amorphous InGaO_x (In/Ga = 2/1), In atom (bonded to 5 O; to 6 O without the defect; 2.43 Å from the defect) at an O vacancy (charge +2; the missing O was bonded to 4 In; nearest metals In at 2.3 Å, In at 2.4 Å, In at 2.5 Å, In at 2.8 Å and In at 3.0 Å)
functional: r2SCAN meta-GGA
remark: such values missed their lab check, which had only other elements; a learned potential made the glass
¹¹⁵In NQCC (C_Q): -217 MHz
asymmetry ηQ of the quadrupole coupling tensor: 0.48